Simulation summary

| Formula | Space group | Case | Functional | Remark | Result |
|---|---|---|---|---|---|
| 4H-SiC | P63mc | Sr on C's site, on the 2a site with 4 Si neighbours at a mean 1.89 Å | HSE06 | a lower state may be missing | ZPL energy for electron capture by the +3 charge state 1.60 eV; relaxation energy E_rel (electron capture, initial charge +3) 0.25 eV; avg. phonon energy (e⁻ capture at q = +3) 75 meV; S (Huang–Rhys, lower bound) for e⁻ capture at q = +3 3.3; classical nonradiative multiphonon (NMP) barrier for electron capture in charge state +3 1.86 eV; emission peak energy for radiative electron capture in charge state +3 1.35 eV |
| zinc-blende AlAs | F-43m | interstitial N | r2SCAN with HSE06 band edges | a lower state may be missing | E_ZPL (hole capture, initial charge -1) 1.23 eV; lattice reorganization energy λ (h⁺ capture, initial q = -1) 0.46 eV; mean phonon energy ħω for hole capture at q = -1 36 meV; Huang–Rhys factor (lower bound) for hole capture in the -1 charge state 12.8; classical barrier ΔEb for non-radiative hole capture in the -1 charge state 0.32 eV; full width at half maximum of the emission band at 300 K for hole capture at charge -1 0.39 eV |